| Compound | Space group | System | Method | Remark | Theoretical E_gap [eV] | experiment |
|---|---|---|---|---|---|---|
| AgPtB | P3̄m1 | superlattice period 4 + 4 | PBEsol | - | 0.00 | - |
| SnZnS₂ | - | sheet, bilayer, 180° twist, S above a hollow site | HISS | - | 0.00 | - |
| pyrite-type PdSe₂ | - | - | HSE06 | - | 0.00 | PdSe2 (distorted pyrite-type orthorhombic, Pbca): band gap 0.4 eV |
| CoNi | P4/nmm | - | PBEsol+DMFT | - | 0.00 | - |
| ZrHfCrSe | Amm2 | superlattice period 1 + 1 | r2SCAN | - | 0.00 | - |
| HfNb₂N | P4/nmm | - | r2SCAN+SOC | - | 0.00 | - |
| CoPdMnNi | R3m | superlattice period 1 + 1 | HSE06 | doubtful: it relaxed to a cell whose proportions differ from the given one's by over 8% | 0.00 | - |
| Sc₂Se₃ | - | sheet, 2L, parallel orientation, Se eclipsing Se | HSE06+D3 | - | 2.29 | - |